First-principles data

Calculations on Hf2Sc7NaN10 (space group #160) with DFT (LDA) yield a bulk elastic modulus of 196 GPa.
Calculations on ScRhZrRuTe2 (space group R3m) with DFT-r2SCAN yield a bulk elastic modulus of 134 GPa.
Calculations on Yb6Cu22Zn (space group R3m) with DFT-r2SCAN yield a bulk elastic modulus of 95 GPa.
With DFT-r2SCAN, we obtain for Ti2NiCdO7 (space group #63) a bulk elastic modulus of 220 GPa.
With DFT-r2SCAN, we obtain for ScMoB4 (space group Pbam) a bulk elastic modulus of 232 GPa.
Calculations on Al3CuPN5 (space group #20) with DFT-r2SCAN yield a bulk elastic modulus of 220 GPa.
Calculations on Lu4PbSe3 (space group #221) with r²SCAN+rVV10 yield a bulk elastic modulus of 82 GPa.
With r²SCAN+U, we obtain for NiPtO3 (space group P21/c) a bulk elastic modulus of 210 GPa.